We ran DFT-PBEsol on the (001) tetragonal MnFe2 surface [I4/mmm] (slab thickness = 5.3 Å) (remark: doubtful) and found that its net magnetization is 0.9 μB per atom. When the (001) surface of FeCo2Se4 [C2/m] (10.7 Å film) is calculated with DFT-PBE, the net magnetization is 0.1 μB per atom. We ran DFT-PBEsol on the (100) monoclinic CoRuSi2 surface [P21] (slab thickness = 13.7 Å) and found that its net magnetization is 0.1 μB per atom. When the (010) orthorhombic Co2Fe2Mn surface [Imm2] (slab thickness = 6.9 Å) is calculated with DFT-PBEsol (remark: doubtful), the net magnetization is 1.5 μB per atom. When a (001) film of NiFe (about 9 Å thick ({10-10} on the underlying hexagonal axes), with Ru for the outermost Fe) is calculated with DFT-PBEsol, the net magnetization is 1.1 μB per atom. We ran DFT (r2SCAN) on L12 PtCo3 and found that its net magnetization is 1.6 μB per atom. We ran DFT-PBEsol on L12 Zn3Mn [Pm-3m] (remark: not the ground state) and found that its net magnetization is 0.6 μB per atom. When tetragonal SnRuPbBaO6 [I-4] is calculated with DFT-PBE, the net magnetization is 0.2 μB per atom. We ran DFT-PBE on bcc Fe [Im-3m] and found that its net magnetization is 2.2 μB per atom. When it is measured, the saturation moment per atom is 2.221 μB (extrapolated to 0 K). We ran LDA+U on CuCrS2 [R3m] and found that its net magnetization is 0.8 μB per atom. We ran DFT (r2SCAN) on LaGdPt2Bi2 [P-4m2] and found that its net magnetization is 1.2 μB per atom. We ran DFT-PBE on the (111) Cu3Au-type Ni3Pt surface (slab thickness = 4.2 Å) (remark: doubtful) and found that its net magnetization is 0.7 μB per atom. We ran DFT-PBE on the (111) surface of Mn3Ge [Pm-3m] (6.2 Å film) and found that its net magnetization is 1.4 μB per atom. We ran DFT-PBE on a slab cut parallel to the (11-20) plane of titanium monosulfide (roughly 8 Å in thickness, outermost S sites occupied by Se) and found that its net magnetization is 0.3 μB per atom. We ran BLYP on the (10-10) surface of CoAg [R-3m] (3.9 Å film) and found that its net magnetization is 0.9 μB per atom. We ran DFT-PBEsol on the (110) B2 MnNi surface [Pm-3m] (slab thickness = 8.1 Å) and found that its net magnetization is 2.2 μB per atom.